DFT results

Cl on O's site in amorphous InGaZnO4 (charge -1, as a chloride ion, with two electrons trapped near it, with Cl bonded to Zn at 2.29 Å, Ga at 2.56 Å, Ga at 2.60 Å, In at 2.84 Å) was studied in DFT (r2SCAN) (remark: a learned potential made the glass; the ion has left its site, so it's more like an interstitial near a neutral vacancy), where its harmonic frequency of the defect's highest localized mode with the host clamped equals 271 cm^-1 and its net charge on that Cl (Bader partitioning) equals -0.69 e.